Relaxed structures from a DFT study of interstitial H at the coincidence interface of Al-terminated θ-CuAl2(001) with Ta-terminated WC-type TaN(0001)

They can include metastable forms and reference structures, such as a clean host or a free molecule. Learned potentials proposed many of the starting structures, and made any amorphous part.

A slab (Al62Cu31HN45Ta60), relaxed in r2SCAN with the first 48 atoms held:
199
Lattice="6.0007 6.0007 0 -12.0015 6.0007 0 0 0 35.52" pbc="T T F"
N 1.68 2.054 13.746
N -9.531 5.256 13.701
N -1.928 5.659 13.749
N 5.671 6.046 13.747
N -4.745 6.469 13.737
N -7.523 7.259 13.728
N -5.535 9.249 13.729
N -1.137 2.862 13.8
N -3.934 3.651 13.75
N 3.668 4.057 13.757
N -6.737 4.447 13.77
N 0.883 4.844 13.791
N 2.879 6.842 13.792
N 0.071 7.654 13.776
N -2.721 8.462 13.771
Ta -2.366 4.076 15.233
Ta -5.137 4.861 15.187
Ta -7.973 5.676 15.172
Ta -0.339 6.023 15.22
Ta -10.721 6.429 15.155
Ta -3.154 6.846 15.186
Ta 1.687 8.048 15.224
Ta -8.712 8.436 15.191
Ta -3.969 9.682 15.174
Ta -6.727 10.421 15.196
Ta -1.525 1.22 15.271
Ta 0.488 3.234 15.269
Ta 2.478 5.23 15.32
Ta -5.948 7.657 15.251
Ta -1.124 8.832 15.311
Cu -6.841 4.748 17.242
Cu -3.059 8.53 17.239
Cu -9.945 7.494 17.337
Cu -5.804 11.642 17.342
Cu -2.603 2.602 17.419
Cu -0.912 4.29 17.423
Al -4.739 3.614 17.632
Al -9.335 5.018 17.601
Al -1.927 6.425 17.613
Al -4.758 6.456 17.589
Al 0.818 6.852 17.598
Al -8.035 9.699 17.561
Al -7.471 7.071 17.698
Al -5.394 9.16 17.7
Al -0.283 1.967 17.804
Al 1.44 4.119 17.8
Al 3.557 6.237 17.795
Al -1.16 8.836 18.72
H 0.059 7.663 5.394
Ta -1.534 1.257 6.515
Ta 0.466 3.257 6.515
Ta -2.328 4.051 6.513
Ta -5.127 4.859 6.508
Ta 2.471 5.253 6.515
Ta -7.931 5.654 6.501
Ta -0.333 6.029 6.514
Ta -10.735 6.458 6.499
Ta -3.136 6.85 6.508
Ta -5.93 7.654 6.5
Ta 1.695 8.057 6.514
Ta -8.735 8.459 6.503
Ta -1.146 8.87 6.509
Ta -3.93 9.654 6.501
Ta -6.735 10.459 6.503
N 1.667 2.057 7.98
N -1.132 2.855 7.991
N -3.93 3.656 7.984
N 3.664 4.059 7.98
N -6.735 4.459 7.977
N 0.868 4.851 7.989
N -9.534 5.257 7.973
N -1.933 5.653 7.984
N 5.667 6.057 7.98
N -4.731 6.454 7.978
N 2.873 6.856 7.989
N -7.534 7.259 7.974
N 0.069 7.655 7.975
N -2.735 8.458 7.977
N -5.536 9.258 7.974
Ta -1.527 1.251 9.418
Ta 0.473 3.251 9.417
Ta -2.326 4.049 9.416
Ta -5.127 4.848 9.406
Ta 2.472 5.252 9.418
Ta -7.927 5.651 9.397
Ta -0.326 6.051 9.413
Ta -10.729 6.451 9.399
Ta -3.125 6.85 9.406
Ta -5.927 7.651 9.398
Ta 1.673 8.05 9.413
Ta -8.729 8.452 9.401
Ta -1.125 8.849 9.408
Ta -3.927 9.651 9.397
Ta -6.729 10.452 9.402
N -9.531 5.253 10.847
N 1.668 2.058 10.859
N -1.13 2.853 10.88
N -3.93 3.65 10.869
N 3.667 4.057 10.863
N -6.73 4.449 10.861
N 0.871 4.854 10.88
N -1.927 5.653 10.869
N 5.666 6.056 10.86
N -4.73 6.454 10.857
N 2.87 6.853 10.88
N -7.53 7.255 10.851
N 0.071 7.653 10.872
N -2.725 8.454 10.861
N -5.532 9.254 10.851
Ta -1.529 1.252 12.338
Ta 0.471 3.251 12.337
Ta -2.327 4.05 12.325
Ta -5.129 4.849 12.311
Ta 2.473 5.251 12.34
Ta -7.926 5.649 12.295
Ta -0.324 6.051 12.328
Ta -10.73 6.453 12.294
Ta -3.126 6.852 12.311
Ta -5.928 7.652 12.303
Ta 1.673 8.048 12.329
Ta -8.728 8.454 12.305
Ta -1.126 8.85 12.332
Ta -3.925 9.65 12.296
Ta -6.73 10.452 12.306
Cu -3.776 1.975 19.349
Cu -9.139 8.395 19.315
Cu -6.73 10.84 19.3
Cu -0.327 5.45 19.369
Cu -6.331 5.25 19.454
Cu -3.55 7.996 19.46
Al -2.288 3.95 19.863
Al -10.621 6.297 19.884
Al -1.507 1.152 20.372
Al 0.529 3.178 20.394
Al -5.465 9.151 20.634
Al -2.68 10.323 20.624
Al -5.533 3.127 20.73
Al 3.384 4.301 20.678
Al -4.254 5.953 20.675
Al 1.53 6.127 20.741
Al -7.389 7.196 20.661
Al -1.469 7.209 20.773
Cu -9.511 8.087 21.629
Cu -6.42 11.229 21.623
Cu -3.461 2.195 21.726
Cu -0.548 5.128 21.749
Cu -6.511 5.163 21.831
Cu -3.514 8.157 21.858
Al 0.435 1.267 22.755
Al -7.439 9.154 22.831
Al -1.463 3.151 22.94
Al -4.394 4.235 22.854
Al 1.532 4.178 22.882
Al 3.472 6.15 22.883
Al -8.574 6.062 22.959
Al -2.545 6.116 23.014
Al -5.556 7.22 23.008
Al 0.43 7.178 23.022
Al -1.51 9.1 22.997
Al -4.496 10.153 23.064
Cu -9.465 8.165 24.044
Cu -6.522 11.251 24.039
Cu -3.541 2.232 24.117
Cu -6.393 5.059 24.218
Cu -0.477 5.159 24.246
Cu -3.567 8.159 24.358
Cu -5.969 8.979 24.913
Al -10.502 6.214 25.078
Al -1.463 1.194 25.234
Al 0.565 3.067 25.162
Al 3.608 4.109 25.269
Al 1.65 5.988 25.32
Al -7.562 7.045 25.3
Al -2.543 10.269 25.31
Al -4.236 4.451 25.517
Al -0.139 8.521 25.479
Cu -1.935 3.654 25.572
Al -2.161 6.535 25.61
Al -4.939 7.019 26.201
Cu -3.668 2.077 26.479
Cu -6.422 5.042 26.607
Cu -6.273 11.206 26.555
Cu -9.39 7.947 26.697
Cu -4.367 9.366 26.814
Al -0.42 4.901 27.027
Al -6.918 8.997 27.36
Al 0.208 1.71 27.479
Al 2.029 4.108 27.507
Al 3.813 6.146 27.648
Al -10.092 5.646 27.673
Al -2.983 5.279 27.912
Al -1.171 7.351 28.022
Al -2.095 9.873 27.999
Al -5.138 3.327 28.087
Al -7.722 6.639 28.127
Al 1.298 6.62 28.127
Al -2.048 2.868 28.166
Al -3.749 7.774 28.598
Al -5.459 5.765 28.988

A slab (Al62Cu31HN45Ta60), relaxed in r2SCAN with the first 48 atoms held:
199
Lattice="6.0007 6.0007 0 -12.0015 6.0007 0 0 0 35.52" pbc="T T F"
N 1.68 2.054 13.746
N -9.531 5.256 13.701
N -1.928 5.659 13.749
N 5.671 6.046 13.747
N -4.745 6.469 13.737
N -7.523 7.259 13.728
N -5.535 9.249 13.729
N -1.137 2.862 13.8
N -3.934 3.651 13.75
N 3.668 4.057 13.757
N -6.737 4.447 13.77
N 0.883 4.844 13.791
N 2.879 6.842 13.792
N 0.071 7.654 13.776
N -2.721 8.462 13.771
Ta -2.366 4.076 15.233
Ta -5.137 4.861 15.187
Ta -7.973 5.676 15.172
Ta -0.339 6.023 15.22
Ta -10.721 6.429 15.155
Ta -3.154 6.846 15.186
Ta 1.687 8.048 15.224
Ta -8.712 8.436 15.191
Ta -3.969 9.682 15.174
Ta -6.727 10.421 15.196
Ta -1.525 1.22 15.271
Ta 0.488 3.234 15.269
Ta 2.478 5.23 15.32
Ta -5.948 7.657 15.251
Ta -1.124 8.832 15.311
Cu -6.841 4.748 17.242
Cu -3.059 8.53 17.239
Cu -9.945 7.494 17.337
Cu -5.804 11.642 17.342
Cu -2.603 2.602 17.419
Cu -0.912 4.29 17.423
Al -4.739 3.614 17.632
Al -9.335 5.018 17.601
Al -1.927 6.425 17.613
Al -4.758 6.456 17.589
Al 0.818 6.852 17.598
Al -8.035 9.699 17.561
Al -7.471 7.071 17.698
Al -5.394 9.16 17.7
Al -0.283 1.967 17.804
Al 1.44 4.119 17.8
Al 3.557 6.237 17.795
Al -1.16 8.836 18.72
H -7.112 8.836 5.399
Ta -1.526 1.249 6.518
Ta 0.475 3.251 6.517
Ta -2.331 4.054 6.507
Ta -5.135 4.861 6.508
Ta 2.46 5.265 6.518
Ta -7.934 5.642 6.505
Ta -0.334 6.052 6.513
Ta -10.73 6.453 6.508
Ta -3.138 6.859 6.508
Ta -5.934 7.657 6.492
Ta 1.672 8.057 6.513
Ta -8.729 8.457 6.498
Ta -1.125 8.849 6.508
Ta -3.918 9.657 6.505
Ta -6.734 10.453 6.498
N 1.661 2.058 7.976
N -1.132 2.856 7.987
N -3.931 3.654 7.985
N 3.664 4.06 7.98
N -6.731 4.452 7.981
N 0.867 4.856 7.991
N -9.535 5.257 7.977
N -1.931 5.654 7.985
N 5.666 6.063 7.977
N -4.729 6.452 7.975
N 2.868 6.857 7.991
N -7.535 7.258 7.971
N 0.07 7.654 7.987
N -2.729 8.454 7.981
N -5.534 9.258 7.971
Ta -1.528 1.252 9.417
Ta 0.472 3.252 9.416
Ta -2.326 4.049 9.412
Ta -5.126 4.848 9.405
Ta 2.474 5.251 9.418
Ta -7.926 5.651 9.398
Ta -0.325 6.049 9.416
Ta -10.73 6.453 9.4
Ta -3.125 6.849 9.405
Ta -5.927 7.651 9.394
Ta 1.675 8.049 9.416
Ta -8.73 8.453 9.399
Ta -1.124 8.848 9.411
Ta -3.928 9.65 9.398
Ta -6.729 10.454 9.399
N -9.531 5.253 10.848
N 1.668 2.058 10.86
N -1.131 2.854 10.879
N -3.93 3.651 10.869
N 3.668 4.057 10.862
N -6.73 4.449 10.862
N 0.871 4.853 10.881
N -1.928 5.653 10.869
N 5.666 6.056 10.86
N -4.731 6.455 10.858
N 2.87 6.853 10.881
N -7.53 7.256 10.85
N 0.071 7.653 10.875
N -2.726 8.453 10.862
N -5.532 9.253 10.85
Ta -1.529 1.252 12.337
Ta 0.471 3.251 12.337
Ta -2.327 4.05 12.325
Ta -5.129 4.849 12.31
Ta 2.473 5.251 12.34
Ta -7.926 5.649 12.295
Ta -0.324 6.051 12.329
Ta -10.73 6.453 12.294
Ta -3.126 6.852 12.31
Ta -5.928 7.652 12.302
Ta 1.673 8.048 12.329
Ta -8.728 8.454 12.304
Ta -1.126 8.85 12.333
Ta -3.925 9.65 12.296
Ta -6.73 10.452 12.305
Cu -3.775 1.975 19.349
Cu -9.138 8.395 19.315
Cu -6.73 10.84 19.3
Cu -0.326 5.45 19.369
Cu -6.33 5.25 19.454
Cu -3.55 7.996 19.46
Al -2.288 3.95 19.863
Al -10.62 6.296 19.884
Al -1.507 1.151 20.372
Al 0.529 3.178 20.394
Al -5.465 9.15 20.634
Al -2.68 10.323 20.624
Al -5.532 3.126 20.73
Al 3.385 4.301 20.678
Al -4.254 5.953 20.675
Al 1.53 6.127 20.741
Al -7.389 7.195 20.661
Al -1.468 7.208 20.773
Cu -9.51 8.087 21.63
Cu -6.42 11.229 21.623
Cu -3.461 2.194 21.726
Cu -0.547 5.128 21.749
Cu -6.51 5.162 21.831
Cu -3.513 8.156 21.858
Al 0.435 1.267 22.755
Al -7.439 9.154 22.831
Al -1.463 3.151 22.94
Al -4.394 4.234 22.854
Al 1.533 4.177 22.882
Al 3.473 6.149 22.883
Al -8.574 6.062 22.959
Al -2.544 6.116 23.014
Al -5.556 7.219 23.008
Al 0.43 7.178 23.022
Al -1.51 9.1 22.997
Al -4.496 10.152 23.064
Cu -9.464 8.165 24.044
Cu -6.522 11.25 24.039
Cu -3.54 2.231 24.117
Cu -6.392 5.059 24.218
Cu -0.476 5.158 24.246
Cu -3.566 8.159 24.358
Cu -5.969 8.979 24.913
Al -10.502 6.214 25.078
Al -1.462 1.194 25.234
Al 0.566 3.066 25.162
Al 3.608 4.108 25.269
Al 1.651 5.987 25.32
Al -7.562 7.044 25.3
Al -2.543 10.269 25.31
Al -4.236 4.449 25.517
Al -0.139 8.52 25.479
Cu -1.934 3.653 25.572
Al -2.161 6.533 25.61
Al -4.938 7.018 26.2
Cu -3.667 2.076 26.479
Cu -6.421 5.042 26.606
Cu -6.272 11.206 26.555
Cu -9.39 7.946 26.697
Cu -4.366 9.365 26.813
Al -0.42 4.9 27.027
Al -6.917 8.996 27.36
Al 0.209 1.709 27.479
Al 2.03 4.107 27.507
Al 3.814 6.146 27.649
Al -10.092 5.645 27.673
Al -2.982 5.278 27.912
Al -1.171 7.351 28.021
Al -2.095 9.872 27.999
Al -5.138 3.326 28.087
Al -7.722 6.638 28.127
Al 1.299 6.619 28.127
Al -2.048 2.867 28.166
Al -3.748 7.773 28.597
Al -5.458 5.764 28.987

A slab (Al62Cu31HN45Ta60), relaxed in r2SCAN with the first 48 atoms held:
199
Lattice="6.0007 6.0007 0 -12.0015 6.0007 0 0 0 35.52" pbc="T T F"
N 1.68 2.054 13.746
N -9.531 5.256 13.701
N -1.928 5.659 13.749
N 5.671 6.046 13.747
N -4.745 6.469 13.737
N -7.523 7.259 13.728
N -5.535 9.249 13.729
N -1.137 2.862 13.8
N -3.934 3.651 13.75
N 3.668 4.057 13.757
N -6.737 4.447 13.77
N 0.883 4.844 13.791
N 2.879 6.842 13.792
N 0.071 7.654 13.776
N -2.721 8.462 13.771
Ta -2.366 4.076 15.233
Ta -5.137 4.861 15.187
Ta -7.973 5.676 15.172
Ta -0.339 6.023 15.22
Ta -10.721 6.429 15.155
Ta -3.154 6.846 15.186
Ta 1.687 8.048 15.224
Ta -8.712 8.436 15.191
Ta -3.969 9.682 15.174
Ta -6.727 10.421 15.196
Ta -1.525 1.22 15.271
Ta 0.488 3.234 15.269
Ta 2.478 5.23 15.32
Ta -5.948 7.657 15.251
Ta -1.124 8.832 15.311
Cu -6.841 4.748 17.242
Cu -3.059 8.53 17.239
Cu -9.945 7.494 17.337
Cu -5.804 11.642 17.342
Cu -2.603 2.602 17.419
Cu -0.912 4.29 17.423
Al -4.739 3.614 17.632
Al -9.335 5.018 17.601
Al -1.927 6.425 17.613
Al -4.758 6.456 17.589
Al 0.818 6.852 17.598
Al -8.035 9.699 17.561
Al -7.471 7.071 17.698
Al -5.394 9.16 17.7
Al -0.283 1.967 17.804
Al 1.44 4.119 17.8
Al 3.557 6.237 17.795
Al -1.16 8.836 18.72
Ta -1.534 1.257 6.513
Ta 0.467 3.257 6.513
Ta -2.331 4.054 6.514
Ta -5.13 4.853 6.507
Ta 2.467 5.257 6.514
Ta -7.932 5.655 6.5
Ta -0.331 6.055 6.515
Ta -10.735 6.458 6.503
Ta -3.13 6.854 6.507
Ta -5.932 7.655 6.5
Ta 1.67 8.055 6.515
Ta -8.734 8.458 6.504
Ta -1.129 8.854 6.508
Ta -3.931 9.655 6.5
Ta -6.734 10.458 6.504
N 1.665 2.059 7.98
N -1.133 2.856 7.989
N -3.932 3.654 7.987
N 3.666 4.059 7.981
N -6.732 4.454 7.979
N 0.868 4.857 7.99
N -9.534 5.257 7.973
N -1.931 5.655 7.987
N 5.665 6.059 7.98
N -4.732 6.455 7.978
N 2.868 6.856 7.99
N -7.534 7.257 7.973
N 0.069 7.655 7.988
N -2.731 8.455 7.979
N -5.534 9.258 7.973
Ta -1.528 1.251 9.416
Ta 0.472 3.252 9.415
Ta -2.326 4.05 9.414
Ta -5.126 4.849 9.405
Ta 2.473 5.251 9.417
Ta -7.927 5.65 9.396
Ta -0.326 6.05 9.416
Ta -10.729 6.452 9.398
Ta -3.125 6.85 9.405
Ta -5.927 7.651 9.397
Ta 1.674 8.05 9.416
Ta -8.729 8.452 9.401
Ta -1.125 8.849 9.409
Ta -3.926 9.65 9.396
Ta -6.729 10.452 9.401
N -9.531 5.253 10.846
N 1.668 2.058 10.859
N -1.13 2.853 10.879
N -3.93 3.651 10.87
N 3.667 4.057 10.863
N -6.73 4.449 10.861
N 0.871 4.853 10.88
N -1.928 5.653 10.87
N 5.666 6.056 10.86
N -4.731 6.454 10.858
N 2.871 6.853 10.88
N -7.53 7.255 10.851
N 0.071 7.653 10.875
N -2.726 8.454 10.861
N -5.531 9.254 10.851
Ta -1.529 1.252 12.337
Ta 0.471 3.251 12.336
Ta -2.327 4.05 12.325
Ta -5.129 4.849 12.31
Ta 2.473 5.251 12.34
Ta -7.926 5.649 12.295
Ta -0.324 6.051 12.329
Ta -10.73 6.453 12.293
Ta -3.126 6.852 12.31
Ta -5.928 7.652 12.303
Ta 1.673 8.048 12.329
Ta -8.728 8.453 12.305
Ta -1.126 8.85 12.333
Ta -3.925 9.65 12.295
Ta -6.73 10.452 12.305
Cu -3.773 1.967 19.344
Cu -9.149 8.394 19.33
Cu -6.736 10.841 19.309
Cu -6.327 5.26 19.446
Cu -0.31 5.443 19.364
Cu -3.554 7.997 19.448
Al -2.285 3.949 19.841
Al -10.63 6.3 19.885
Al -1.505 1.152 20.374
Al 0.533 3.172 20.407
Al -5.466 9.152 20.634
Al -2.672 10.329 20.619
Al -5.524 3.131 20.715
Al 3.391 4.286 20.707
Al -4.241 5.946 20.656
Al 1.542 6.12 20.743
Al -7.388 7.201 20.667
Al -1.464 7.201 20.752
Cu -6.418 11.23 21.639
Cu -3.458 2.2 21.715
Cu -0.541 5.126 21.738
Cu -9.508 8.08 21.666
Cu -6.497 5.167 21.818
Cu -3.509 8.16 21.833
Al 0.443 1.253 22.802
Al -4.388 4.24 22.844
Al -1.457 3.15 22.933
Al 1.526 4.167 22.905
Al 3.472 6.156 22.884
Al -7.454 9.147 22.864
Al -8.561 6.056 22.975
Al -2.537 6.121 22.989
Al -5.552 7.229 22.996
Al 0.425 7.185 23.005
Al -1.505 9.109 22.974
Al -4.487 10.169 23.058
Cu -3.551 2.239 24.102
Cu -9.493 8.139 24.095
Cu -6.521 11.259 24.05
Cu -6.363 5.065 24.203
Cu -0.477 5.175 24.229
Cu -3.559 8.164 24.309
Cu -5.945 8.999 24.902
Al -1.466 1.209 25.236
Al 0.551 3.081 25.213
Al -10.497 6.171 25.216
Al 3.595 4.103 25.301
Al -8.489 4.248 25.268
Al 1.647 6 25.309
Al -7.529 7.075 25.296
Cu -1.916 3.646 25.543
Al -4.203 4.506 25.512
Al -0.076 8.562 25.459
Al -2.126 6.602 25.566
Al -4.884 7.095 26.197
Cu -3.663 2.093 26.464
Cu -6.332 11.22 26.532
Cu -6.409 5.11 26.597
Cu -9.419 7.96 26.674
Cu -4.369 9.533 26.792
Al -0.449 4.968 26.994
Al -6.866 9.005 27.357
Al 1.974 4.109 27.534
Al 3.757 6.159 27.613
Al 0.2 1.716 27.651
Al -2.98 5.399 27.899
Al -10.2 5.705 27.925
Al -1.175 7.463 27.98
Al -2.119 9.98 27.977
Al -2.06 2.946 28.106
Al -5.088 3.415 28.075
Al -7.766 6.685 28.086
Al 1.266 6.663 28.112
Al -3.756 7.904 28.593
Al -5.458 5.892 28.939
H -11.141 6.658 28.986

A slab (Al62Cu31HN45Ta60), relaxed in r2SCAN with the first 48 atoms held:
199
Lattice="6.0007 6.0007 0 -12.0015 6.0007 0 0 0 35.52" pbc="T T F"
N 1.68 2.054 13.746
N -9.531 5.256 13.701
N -1.928 5.659 13.749
N 5.671 6.046 13.747
N -4.745 6.469 13.737
N -7.523 7.259 13.728
N -5.535 9.249 13.729
N -1.137 2.862 13.8
N -3.934 3.651 13.75
N 3.668 4.057 13.757
N -6.737 4.447 13.77
N 0.883 4.844 13.791
N 2.879 6.842 13.792
N 0.071 7.654 13.776
N -2.721 8.462 13.771
Ta -2.366 4.076 15.233
Ta -5.137 4.861 15.187
Ta -7.973 5.676 15.172
Ta -0.339 6.023 15.22
Ta -10.721 6.429 15.155
Ta -3.154 6.846 15.186
Ta 1.687 8.048 15.224
Ta -8.712 8.436 15.191
Ta -3.969 9.682 15.174
Ta -6.727 10.421 15.196
Ta -1.525 1.22 15.271
Ta 0.488 3.234 15.269
Ta 2.478 5.23 15.32
Ta -5.948 7.657 15.251
Ta -1.124 8.832 15.311
Cu -6.841 4.748 17.242
Cu -3.059 8.53 17.239
Cu -9.945 7.494 17.337
Cu -5.804 11.642 17.342
Cu -2.603 2.602 17.419
Cu -0.912 4.29 17.423
Al -4.739 3.614 17.632
Al -9.335 5.018 17.601
Al -1.927 6.425 17.613
Al -4.758 6.456 17.589
Al 0.818 6.852 17.598
Al -8.035 9.699 17.561
Al -7.471 7.071 17.698
Al -5.394 9.16 17.7
Al -0.283 1.967 17.804
Al 1.44 4.119 17.8
Al 3.557 6.237 17.795
Al -1.16 8.836 18.72
Ta -1.534 1.257 6.513
Ta 0.467 3.257 6.513
Ta -2.331 4.055 6.514
Ta -5.13 4.853 6.507
Ta 2.467 5.257 6.514
Ta -7.932 5.655 6.5
Ta -0.331 6.055 6.515
Ta -10.735 6.458 6.503
Ta -3.13 6.854 6.507
Ta -5.932 7.655 6.5
Ta 1.669 8.055 6.515
Ta -8.735 8.458 6.504
Ta -1.129 8.854 6.508
Ta -3.931 9.655 6.5
Ta -6.734 10.458 6.504
N 1.665 2.059 7.98
N -1.133 2.856 7.989
N -3.932 3.654 7.987
N 3.665 4.059 7.981
N -6.732 4.454 7.979
N 0.867 4.856 7.99
N -9.534 5.257 7.973
N -1.931 5.655 7.987
N 5.665 6.059 7.98
N -4.732 6.455 7.978
N 2.867 6.856 7.99
N -7.534 7.258 7.973
N 0.069 7.655 7.988
N -2.731 8.455 7.979
N -5.534 9.258 7.973
Ta -1.528 1.251 9.416
Ta 0.472 3.252 9.415
Ta -2.326 4.05 9.414
Ta -5.126 4.849 9.405
Ta 2.473 5.252 9.417
Ta -7.927 5.65 9.396
Ta -0.326 6.05 9.416
Ta -10.729 6.452 9.398
Ta -3.126 6.85 9.405
Ta -5.927 7.651 9.397
Ta 1.674 8.05 9.416
Ta -8.729 8.453 9.401
Ta -1.125 8.849 9.409
Ta -3.927 9.65 9.396
Ta -6.729 10.452 9.401
N -9.531 5.253 10.846
N 1.668 2.058 10.859
N -1.13 2.853 10.879
N -3.93 3.651 10.87
N 3.667 4.057 10.863
N -6.73 4.449 10.861
N 0.871 4.853 10.88
N -1.928 5.653 10.87
N 5.666 6.056 10.86
N -4.731 6.454 10.858
N 2.87 6.853 10.88
N -7.53 7.255 10.851
N 0.07 7.653 10.875
N -2.726 8.454 10.861
N -5.532 9.254 10.851
Ta -1.529 1.252 12.337
Ta 0.471 3.252 12.336
Ta -2.327 4.05 12.325
Ta -5.129 4.849 12.311
Ta 2.473 5.251 12.34
Ta -7.926 5.649 12.295
Ta -0.324 6.051 12.329
Ta -10.731 6.453 12.293
Ta -3.126 6.853 12.31
Ta -5.928 7.652 12.303
Ta 1.672 8.048 12.329
Ta -8.728 8.453 12.305
Ta -1.126 8.851 12.333
Ta -3.925 9.65 12.295
Ta -6.73 10.452 12.306
Cu -3.768 1.934 19.34
Cu -9.15 8.404 19.329
Cu -6.713 10.831 19.323
Cu -6.27 5.253 19.427
Cu -0.316 5.457 19.374
Cu -3.535 7.986 19.461
Al -2.244 3.901 19.832
Al -10.598 6.293 19.889
Al -1.467 1.126 20.369
Al 0.567 3.177 20.4
Al -7.39 7.186 20.643
Al -2.664 10.312 20.618
Al -5.477 3.141 20.708
Al 3.446 4.254 20.748
Al -4.209 5.923 20.69
Al -5.459 9.135 20.669
Al 1.564 6.095 20.761
Al -1.441 7.223 20.783
Cu -3.396 2.183 21.691
Cu -9.479 8.069 21.674
Cu -6.37 11.232 21.67
Cu -0.515 5.125 21.756
Cu -6.464 5.159 21.776
Cu -3.484 8.158 21.86
Al 0.456 1.296 22.828
Al -4.351 4.168 22.921
Al 1.559 4.16 22.903
Al 3.518 6.12 22.912
Al -7.37 9.148 22.927
Al -1.456 3.164 22.975
Al -8.512 6.058 22.986
Al -2.494 6.118 23.027
Al -5.507 7.206 22.982
Al 0.432 7.208 23.036
Al -1.492 9.139 23.01
Al -4.454 10.126 23.113
Cu -3.493 2.097 24.088
Cu -9.417 8.158 24.103
Cu -6.487 11.299 24.101
Cu -6.443 5.135 24.158
Cu -0.473 5.187 24.241
Cu -3.587 8.112 24.406
Al -4.158 5.728 25.048
Al -10.402 6.14 25.054
Cu -5.812 9.2 25.123
Al 0.54 3.096 25.182
Al -1.424 1.302 25.27
Al -5.474 3.103 25.258
Al 3.636 4.135 25.277
Al 1.651 5.985 25.304
Al -7.315 7.208 25.275
Cu -2.386 3.937 25.368
Al -1.525 7.274 25.401
Al -2.468 10.2 25.38
Cu -3.61 1.987 26.551
Cu -6.137 5.209 26.572
Cu -9.273 7.943 26.722
Cu -6.155 11.255 26.696
Al -0.613 5.108 26.754
Al -4.917 7.56 26.767
Al 1.873 4.077 27.447
Al 0.331 1.618 27.454
Al -3.321 5.222 27.509
Al -9.811 5.595 27.518
Al -7.157 9.224 27.528
Al 3.743 6.078 27.574
Al -1.822 2.972 27.804
Al -5.244 3.174 28.005
Al 1.163 6.531 28.112
Al -7.495 6.717 28.073
Al -1.869 9.927 28.097
Cu -4.766 9.524 28.232
Al -1.393 7.275 28.251
Al -5.512 5.449 29.189
Al -3.801 7.513 29.222
H -4.488 8.985 29.807
